DFT results

With optB86b-vdW, we obtain for the (101) surface of LaCo2As2 in I4/mmm (7.5 Å film) a magnetic moment per atom of 0.00 μB/atom.
Calculations on the neutral point defect V_O (site 1 of 4) in SiO₂ in Pmma, #51 (36 atoms per supercell) with DD-RSH-CAM yield a computed widest DOS gap near the Fermi level E_F of 9.765 eV and a computed ε(lowest unoccupied) − ε(highest occupied) of 9.765 eV. Measurements on undoped SiO2 (amorphous, fused silica) find a band gap of 9.0 eV (298 K).
With revTPSS, we obtain for Mo substituting for Cr (site 2 of 4) in Ta3Cr8Ga in P3m1 (1 in 24) a density of states within about 0.4 eV of the Fermi energy of 0.816 states/eV per atom.
With DFT (PBEsol), we obtain for Ta₃SiGe₅ in C2, #5 a longitudinal sound speed in the polycrystalline material of 5.489 km/s, a shear sound speed (polycrystalline) of 3.320 km/s and a Debye temperature (elastic) of 437.7 K.